DFT results

crystal & symmetry & case & method & remark & result \\
\hline
Al(CH$_3$)Br$_2$* dissociation to Al(CH$_3$)Br* + Br* on the (110) face of the γ phase of TiAl, Al-terminated & - & - & optB88-vdW//rev-vdW-DF2 & this method puts whole depositions too far uphill & ΔE of reaction with adsorbates at infinite separation 0.11 eV \\
gaseous Co2Sn2(Me)6(C2)(CO)6 (C2 has SMILES [C-]#[C-]) & - & from the crystal with space group P-1, 2 formula units per primitive cell & rev-vdW-DF2 & - & total dipole moment 4.52 D; average Co–C bond length 1.866 Å; average Sn–C bond length 2.157 Å; mean bridged Co-Co distance 2.479 Å \\
the aqueous cleavage of the Si-H bond of SiH(GeH3)2-H (a cluster model of SiGe) by HF2⁻ & - & 3 further explicit waters, etchant at 1 mol/L, associative path & LC-ωPBE-D3(BJ)/SMD//B3LYP-D4 & this method missed its lab check & Δ‡G at 25 °C (greatest increase from the reactants or any preceding local minimum) 85.7 kJ/mol; common logarithm of the transition-state theory (TST) rate per bond per second in 1 molar etchant at 25 °C -2.2 \\
two-atom system of uncharged H and Bi in free space & - & lowest-energy state found, with respect to the isolated atoms & scalar-relativistic Hartree-Fock & not checked against measurements; lacks spin-orbit coupling, which matters here & interaction energy ΔE$_{int}$ at 0.5 Å 152.8 eV; interaction energy ΔE$_{int}$ at 0.6 Å 88.52 eV; interaction energy ΔE$_{int}$ at 0.7 Å 54.02 eV; interaction energy ΔE$_{int}$ at 0.8 Å 33.84 eV; interaction energy ΔE$_{int}$ at 0.9 Å 21.21 eV; interaction energy ΔE$_{int}$ at 1 Å 13.00 eV \\
amorphous mixed oxide of indium, gallium and zinc in the atomic proportions 1:1:4 & - & O atom (neighbours Zn at 1.94 Å (which has 4 O), Zn at 1.95 Å (4 O), Zn at 2.01 Å (4 O), Zn at 2.02 Å (3 O); 2.6 Å from the defect) at an O vacancy (charge 0; the missing O was bonded to 1 In and 3 Zn; nearest metals Zn at 1.5 Å, Zn at 1.7 Å, In at 1.9 Å, Zn at 2.5 Å and Zn at 3.6 Å) & LAK on r2SCAN geometries & such values missed their lab check; a learned potential made the glass & C_Q (e²qQ/h) of ¹⁷O 1.53 MHz; asymmetry η$_Q$ of the quadrupole coupling tensor 0.28 \\
cyclo-C(CH$_3$)(NCH$_3$)N(CH$_3$)Si adsorbed on Ru(10$\bar{1}$1) & - & - & optB88-vdW//rev-vdW-DF2 & the same calculation in rev-vdW-DF2 missed its lab check; a pose with a barely broken bond is lower; some starts fell apart, so it may be short-lived & ΔE$_f$ [CH$_4$(g)/NH$_3$(g)/SiH$_4$(g)/H$_2$(g) reference] 0.85 eV \\
pair of neutral Ga atoms in vacuum & - & spin-polarized (unrestricted), lowest state found & scalar-relativistic r2SCAN & - & net number of unpaired spins at a separation of 0.6 Å 0.00; net number of unpaired spins at a separation of 0.7 Å 0.00; net number of unpaired spins at a separation of 0.8 Å 0.00; net number of unpaired spins at a separation of 0.9 Å 2; net number of unpaired spins at a separation of 1 Å 2; net number of unpaired spins at a separation of 1.1 Å 2 \\
gaseous ZnFBr & - & name: bromofluorozinc & ωB97M-V without VV10//ωB97X-D3(BJ) & not checked against measurements & α$_{iso}$ (static, electronic) 6.44 Å^3 \\
N vacancy near the Si$_3$N$_4$/polar-GaN interfaces & - & depth 3.3 Å in GaN, interface 2 = N-polar (000$\bar{1}$) GaN meeting Si$_3$N$_4$, 4 Ga nearest neighbours & r²SCAN & one site in one model; a metastable level in HSE06; the same calculation in HSE06 missed its lab check & energy of the +3/+2 transition level relative to the valence-band edge of GaN 0.09 eV; energy of the +2/+1 transition level relative to the valence-band edge of GaN 0.10 eV \\
La_Hf–V_O pair at the 180° (010) DW in polar o-phase HfO$_2$ (Pca2_1) & - & wall conserving the tetragonal pattern and polar-layer registry, q = +1 complex involving a 3-coordinate O site, at (0, 0, 0) and (-0.25, -0.25, 0.25) in the paraelectric parent cell, one per 53 Å² of wall & PBEsol on r2SCAN+rVV10 geometries & not checked against measurements; the defect's form is only metastable; uncorrected for its images' field, which can attract the wall & magnitude of ΔE between the domains on either side of the wall 0.407 eV \\
surface step TiCl* + H* → Ti* + HCl* on TiN(100) terminated by both N and Ti & - & - & rev-vdW-DF2 & this method missed its lab check; the saddle is only one stage's, and another may be higher; freeing the products takes more than this barrier; DFT didn't follow the whole path; a reactant or product has no intact minimum & barrier height from the separately adsorbed reactants 2.15 eV \\
an In vacancy near the interface of amorphous HfO2 on amorphous In3GaZn2O8 & - & 3.2 Å into the amorphous In3GaZn2O8 from interface 1 & HISS & one site in one model; a metastable level in HSE06; the same calculation in HSE06 missed its lab check & -2/-3 CTL referenced to the VBM of amorphous In$_3$GaZn$_2$O$_8$ 1.71 eV \\
alpha-quartz SiO2 & P3221 & Mg on Si's site next to N on O's site, charge -1, spin 1, about C1 symmetry, nucleus: O with 1 Si at 1.56 Å and 1 Mg at 1.86 Å, 2.85 Å from the atom with the most spin & PBEsol on HSE06 geometries & - & a$_{iso}$(¹⁷O) -8.01 MHz; ¹⁷O axial hyperfine parameter b with A∥ = a + 2b -6.05 MHz; e²qQ/h for ¹⁷O -2.12 MHz; Voronoi spin population of the atom 0.079 electrons \\
bare Co(0001) & - & ordered monolayer of the phosphonic acid C6H7O3P (R-PO(OH)2 → RPO3* + H2, R = phenyl) & rev-vdW-DF2 & this kind of calculation missed its lab check & most stable coverage by energy per molecule (among 3.17, 3.81 and 4.76) 4.76 molecules/nm² \\
amorphous InGaZnO$_4$ & - & Ga atom (bonded to 4 O; 3.37 Å from the defect) (the lower in coupling of 2 such) at interstitial H (charge -1; as a hydroxyl; nearest metals Ga at 2.5 Å, Ga at 2.5 Å, Zn at 2.6 Å, Zn at 3.0 Å and In at 3.3 Å) & r²SCAN & such values missed their lab check; a learned potential made the glass; it may ionize in a larger cell; metals trap two of the electrons, and in HSE06 such forms are almost never as stable as charge +1; includes a lasting rearrangement of the glass & quadrupole interaction constant C_Q of the ⁷¹Ga nucleus -21.9 MHz; asymmetry η$_Q$ of the quadrupole coupling tensor 0.69 \\
La-substituted Pbca Hf$_{0.5}$Zr$_{0.5}$O$_2$ (antipolar orthorhombic), La/(all cations) = 6.25%, compensating O vacancy site fraction = 1.56% & - & in-plane lattice fixed to the polar phase's (001) plane at -2% biaxial strain, most stable orientation of this phase, one Hf$_{15}$Zr$_{15}$La$_2$O$_{63}$ special quasirandom structure & PBEsol & not checked against measurements & energy relative to the polar orthorhombic Pca2_1 film -34.6 meV per formula unit \\